Simulation summary

Within transition-state theory on HSE06-D3(BJ)//r2SCAN+rVV10, the reaction SiH3Cl(g) → SiH2Cl* + H* (dissociative adsorption) at two top atoms that surface each other across a trough (bare Si and bare Si) on otherwise H-terminated Si(110) (1.25 nm² surface cell) (remark: r2SCAN+rVV10 missed its lab check on barriers) is found to have a decadic logarithm of the rate per available site in 1/s, from the gas phase over the barrier, at 1 Torr and 400 °C of 4.0, a decadic logarithm of the rate per available site in 1/s, from the gas phase over the barrier, at 1 Torr and 600 °C of 3.7, a decadic logarithm of the rate per available site in 1/s, from the gas phase over the barrier, at 1 Torr and 800 °C of 3.6, a decadic logarithm of the rate per available site in 1/s, from the gas phase over the barrier, at 1 Torr and 1000 °C of 3.5, a log10 of the rate constant in s⁻¹ from the adsorbed state at 400 °C of 11.2 and a log10 of the rate constant in s⁻¹ from the adsorbed state at 600 °C of 11.4.
Within transition-state theory on ωB97M-V//r2SCAN+rVV10, the etch step (*O)SiF3 + HF(g) → *OH + SiF4(g) (HF breaking the last Si-O back bond, with a neighbouring group of the surface as the proton's relay; once the site has reacted with 1 HF) on silanol-terminated alpha-quartz SiO2 (0001) surface, 9.7 OH nm⁻², all geminal (1.44 nm² surface cell) (remark: r2SCAN+rVV10 missed its lab check on barriers; a higher saddle may lie on the way) is found to have a log10 of the rate in s⁻¹ at which a free site reacts over the barrier with the gas at 1 Torr, 25 °C of -7.8, a log10 of the rate in s⁻¹ at which a free site reacts over the barrier with the gas at 1 Torr, 250 °C of -4.0, a log10 of the rate in s⁻¹ at which a free site reacts over the barrier with the gas at 1 Torr, 600 °C of -1.9, a log10 of the rate constant (s⁻¹) from the adsorbed state at 25 °C of -5.4, a log10 of the rate constant (s⁻¹) from the adsorbed state at 250 °C of 1.8 and a log10 of the rate constant (s⁻¹) from the adsorbed state at 600 °C of 5.6.
Within transition-state theory on RPBE//r2SCAN+rVV10, the reaction PH3(g) + Cl* → PH2* + HCl(g) (exchange with a surface group; the two bonds swap partners) at a surface Ge atom next to Si on (2×1) phase of Cl-covered Si(001) (2.36 nm² surface cell) (remark: not checked against measurements) is found to have a decadic logarithm of the rate per available site in 1/s, from the gas phase over the barrier, at 1 Torr and 400 °C of -9.1, a decadic logarithm of the rate per available site in 1/s, from the gas phase over the barrier, at 1 Torr and 600 °C of -6.4, a decadic logarithm of the rate per available site in 1/s, from the gas phase over the barrier, at 1 Torr and 800 °C of -4.7 and a decadic logarithm of the rate per available site in 1/s, from the gas phase over the barrier, at 1 Torr and 1000 °C of -3.5.